Simulation summary

NiPt(BO3)2 (space group R-3) by r2SCAN+U => ⟨V_Bader⟩(Ni) 8.7 Å³, ⟨V_Bader⟩(Pt) 12.0 Å³, ⟨V_Bader⟩(B) 1.5 Å³, ⟨V_Bader⟩(O) 11.2 Å³
Sr2In3Ga4Al (space group P-4m2) by r2SCAN => ⟨V_Bader⟩(Sr) 20.8 Å³, ⟨V_Bader⟩(In) 26.9 Å³, ⟨V_Bader⟩(Ga) 24.9 Å³, ⟨V_Bader⟩(Al) 18.9 Å³
SrWMnP2 (space group I-4m2) by r2SCAN => Sr 4d partial density of states at the Fermi level per eV per Sr atom 0.33, W 5d partial density of states at the Fermi level per eV per W atom 1.26, Mn 3d partial density of states at the Fermi level per eV per Mn atom 0.51, P 3p partial density of states at the Fermi level per eV per P atom 0.17
Ba3PtGe3 (space group C2/m) by r2SCAN => calculated band gap with SOC 0.00 eV
WRh6Sn (space group P4/mmm) by r2SCAN => formation energy per atom -0.33 eV per atom
BaCuCr2O8 (space group P-1) by r2SCAN+U => EFG tensor eigenvalue V_zz for Ba 3.41 ×10²¹ V/m², EFG asymmetry parameter η at the Ba site 0.83, size of the Ba NMR quadrupolar coupling C_Q 19.4 MHz, highest zero-field quadrupole resonance frequency of the Ba nuclei 10.8 MHz, EFG tensor eigenvalue V_zz for Cu -20.5 ×10²¹ V/m², EFG asymmetry parameter η at the Cu site 0.03
AgCu4(PO4)3 (space group C2/c) by r2SCAN => P–O nearest-neighbor distance 1.52 Å, Cu–O nearest-neighbor distance 1.92 Å, Ag–O nearest-neighbor distance 2.47 Å
Ta3Nb2W (space group Imma) by r2SCAN => optical absorption per unit volume of a small spherical particle in water between 400 and 700 nm 14 μm²/μm³, optical absorption per unit volume of a small spherical particle in water between 700 and 1350 nm 5.1 μm²/μm³
Sr2ScAlSe5 (space group Cmc2_1) by r2SCAN+rVV10 shifted to the HSE06 gap => calculated absorption edge offset above E_g 0.51 eV, threshold energy for direct absorption of 10 per micrometer 3.53 eV, coefficient of direct absorption for 589 nm light 0.00 per μm, limiting efficiency of a 0.5-micrometre-thick solar cell based on the direct absorption spectrum 5.3 %
Zr2RuIn (space group P2/m) by r2SCAN => Zr–Ru nearest-neighbor distance 2.74 Å, d_NN(In–In) 3.17 Å
Tl2PdF6 (space group P-3m1) by r2SCAN => compression modulus 33 GPa
Y2InTe4 (space group Fd-3m) by r2SCAN+rVV10 => per-atom electron population of the occupied Te(5p) states 4.6, barycentre of the filled part of the Te 5p band referenced to the Fermi energy -3.18 eV